Simulation summary

Formula; Case; Functional; Remark; Result
isolated slab with 4 metal-atom layers built from bulk P21/c ZrO2 in the (011) orientation; bare surfaces; r2SCAN+rVV10; "not checked against measurements; the k-mesh can miss a band edge"; electron affinity (from the bulk band edge, mean of both faces) 2.18 eV
Pca2_1 Hf0.5Zr0.5O2 (001) slab in vacuum (6 cation layers); 1×2 slab, polar along c, layer-by-layer Hf/Zr ordering, each 53 Å² cell carrying 1 added F⁻ on its positive face and 1 F in place of O on its negative face; HSE06 on r2SCAN+rVV10 geometries; "not checked against measurements; the k-mesh can miss a band edge"; "electron affinity (from the bulk band edge, polarization's positive face) 3.14 eV; electron affinity (from the bulk band edge, polarization's negative face) 3.21 eV"
isolated slab with 5 metal-atom layers built from bulk P21/c HfO2 in the (-111) orientation; with 1 adsorbed HCl per face in a 44 Å² surface unit cell; one-shot HSE06 on r2SCAN+rVV10 orbitals and geometries; "not checked against measurements; sensitive to the arrangement of H; the k-mesh can miss a band edge"; electron affinity (from the bulk band edge, mean of both faces) 2.38 eV
(11-20) slab in vacuum with 16 cation layers cleaved from bulk wurtzite GaN (space group P6_3mc); bare surfaces; r2SCAN+rVV10; "not checked against measurements; the k-mesh can miss a band edge"; electron affinity (from the bulk band edge, mean of both faces) 3.81 eV
freestanding (010) film of orthorhombic TiO2 (brookite, space group Pbca) with a thickness of 3 cation layers; bare slab, Miller indices for a 9.2 × 5.4 × 5.1 Å cell; HSE06 on r2SCAN+rVV10 geometries; "not checked against measurements; the k-mesh can miss a band edge"; electron affinity (from the bulk band edge, mean of both faces) 4.17 eV
a free-standing (100) film of 4 cation layers cut from body-centred tetragonal (P42/mnm) ZnO; indexed on a 5.5 × 5.5 × 3.3 Å cell, bare; HSE06 on r2SCAN+rVV10 geometries; "not checked against measurements; the k-mesh can miss a band edge"; electron affinity (from the bulk band edge, mean of both faces) 4.34 eV